First-principles data

HSE gives a neutral Cr monovacancy (VCr) in CrIr2Rh (I4/mmm) (32-atom cell, chemical potentials of the pure elements) (remark: doubtful: it includes the strain energy of another functional's geometry) an energy of formation of 2.1 eV.